DFT results

Calculations on LaNiGe3 in Cmmm with r2SCAN yield an electrons per atom (filled shells, La 5d) of 2.3, a band centre from the Fermi level (filled shells, La 5d) of -2.74 eV, an electrons per atom (filled shells, La 4f) of 0.2, a band centre from the Fermi level (filled shells, La 4f) of -1.91 eV, an electrons per atom (filled shells, Ni 3d) of 8.9 and a band centre from the Fermi level (filled shells, Ni 3d) of -2.21 eV. With r²SCAN+rVV10, we obtain for triclinic C11H13ClN2O5S in P-1, No. 2 an electrons per atom (filled shells, N 2p) of 2.6, a band centre from the valence band top (filled shells, N 2p) of -5.53 eV, an electrons per atom (filled shells, S 3p) of 1.5, a band centre from the valence band top (filled shells, S 3p) of -6.99 eV, an electrons per atom (filled shells, Cl 3p) of 5.1 and a band centre from the valence band top (filled shells, Cl 3p) of -2.23 eV. Calculations on ThHg2 in P63/mmc with r2SCAN yield an electrons per atom (filled shells, Th 6d) of 3.3, a band centre from the Fermi level (filled shells, Th 6d) of -2.33 eV, an electrons per atom (filled shells, Th 5f) of 0.5, a band centre from the Fermi level (filled shells, Th 5f) of -1.61 eV, an electrons per atom (filled shells, Hg 5d) of 9.8 and a band centre from the Fermi level (filled shells, Hg 5d) of -7.91 eV. Calculations on tetragonal ScTiGa2 in P4/mmm, No. 123 with r2SCAN yield an electrons per atom (filled shells, Ga 4p) of 2.4 and a band centre from the Fermi level (filled shells, Ga 4p) of -2.91 eV. Calculations on orthorhombic Y3Zn3Ga in Imm2, No. 44 with r2SCAN yield an electrons per atom (filled shells, Y 4d) of 2.3, a band centre from the Fermi level (filled shells, Y 4d) of -1.58 eV, an electrons per atom (filled shells, Zn 3d) of 9.9, a band centre from the Fermi level (filled shells, Zn 3d) of -7.22 eV, an electrons per atom (filled shells, Ga 4s) of 1.3 and a band centre from the Fermi level (filled shells, Ga 4s) of -6.50 eV. With r2SCAN, we obtain for Na5TaO5 in C2/c an electrons per atom (filled shells, Ta 5d) of 2.5, a band centre from the valence band top (filled shells, Ta 5d) of -3.03 eV, an electrons per atom (filled shells, O 2p) of 5.1 and a band centre from the valence band top (filled shells, O 2p) of -1.65 eV. Calculations on Rb2TcBr4Cl2 in I4/mmm with r²SCAN+rVV10 yield an electrons per atom (filled shells, Rb 4p) of 6.0, a band centre from the valence band top (filled shells, Rb 4p) of -9.28 eV, an electrons per atom (filled shells, Tc 4d) of 5.2, a band centre from the valence band top (filled shells, Tc 4d) of -2.71 eV, an electrons per atom (filled shells, Br 4p) of 5.4 and a band centre from the valence band top (filled shells, Br 4p) of -1.63 eV. With r2SCAN, we obtain for monoclinic BiNb2O6 in C2/m, No. 12 an electrons per atom (filled shells, Bi 6s) of 1.8, a band centre from the Fermi level (filled shells, Bi 6s) of -10.99 eV, an electrons per atom (filled shells, Bi 6p) of 1.2, a band centre from the Fermi level (filled shells, Bi 6p) of -6.64 eV, an electrons per atom (filled shells, Nb 4d) of 2.6 and a band centre from the Fermi level (filled shells, Nb 4d) of -6.50 eV. With r2SCAN, we obtain for tetragonal BaCoNiGe2 in I-4m2, No. 119 an electrons per atom (filled shells, Ba 5p) of 6.0, a band centre from the Fermi level (filled shells, Ba 5p) of -13.67 eV, an electrons per atom (filled shells, Co 3d) of 7.9, a band centre from the Fermi level (filled shells, Co 3d) of -2.27 eV, an electrons per atom (filled shells, Ni 3d) of 8.9 and a band centre from the Fermi level (filled shells, Ni 3d) of -2.13 eV. With r²SCAN+rVV10, we obtain for PdC8O2N2H10I2 in P-1 an electrons per atom (filled shells, N 2p) of 3.0, a band centre from the valence band top (filled shells, N 2p) of -6.58 eV, an electrons per atom (filled shells, H 1s) of 0.7, a band centre from the valence band top (filled shells, H 1s) of -6.59 eV, an electrons per atom (filled shells, Pd 4d) of 9.0 and a band centre from the valence band top (filled shells, Pd 4d) of -2.08 eV. With r2SCAN, we obtain for hexagonal BaYbSi4N7 in P63mc, No. 186 an electrons per atom (filled shells, Ba 5p) of 5.9, a band centre from the valence band top (filled shells, Ba 5p) of -11.34 eV, an electrons per atom (filled shells, Yb 5d) of 1.4, a band centre from the valence band top (filled shells, Yb 5d) of -3.28 eV, an electrons per atom (filled shells, Yb 4f) of 13.1 and a band centre from the valence band top (filled shells, Yb 4f) of -1.67 eV. Calculations on orthorhombic Sr4Pd5ZnP6 in Immm, No. 71 with r2SCAN yield an electrons per atom (filled shells, Pd 4d) of 9.3, a band centre from the Fermi level (filled shells, Pd 4d) of -3.48 eV, an electrons per atom (filled shells, Zn 3d) of 10, a band centre from the Fermi level (filled shells, Zn 3d) of -7.87 eV, an electrons per atom (filled shells, P 3p) of 4.1 and a band centre from the Fermi level (filled shells, P 3p) of -3.79 eV.